{"compound": "ordered In0.5Al0.5P0.5As0.5", "space_group": "R3m, no. 160", "system": "(11-20) face, 4.1 Å thick", "method": "PBEsol", "surface energy [J/m²]": 0.6}